Simulation summary

Q: What does RPBE give for the Σ51 (117)[1-10] symmetric tilt grain boundary in fcc Cu (0 K tensile test normal to the GB at fixed cross section, bicrystal model with 48 sites, 2.5 Å smallest width and 12 Å GB spacing, plane waves up to 450 eV, elongation relative to the clean bicrystal, tension positive)?
A: The tensile stress at 0% strain is -0.4 GPa, the tensile stress at 3% strain is 3.7 GPa, the tensile stress at 6% strain is 7.2 GPa, the tensile stress at 9% strain is 10.1 GPa, the tensile stress at 12% strain is 12.5 GPa and the tensile stress at 15% strain is 12.7 GPa.